First-principles data

Within r2SCAN+rVV10, silver bismuth chloride (Ag2BiCl6) (space group No. 136) is found to have an Ag local moment of 0.22 μ_B.

strontium calcium bismuth selenide (Sr2Ca2Bi2Se) (space group No. 139) was studied in r2SCAN+rVV10, where its modulus of elasticity in shear equals 23.1 GPa, its Young's modulus (Y) equals 57.1 GPa, its Poisson's ratio ν equals 0.24, its ρ equals 5.05 g/cm3, its bulk modulus (K) equals 36.5 GPa and its universal elastic anisotropy index equals 1.1.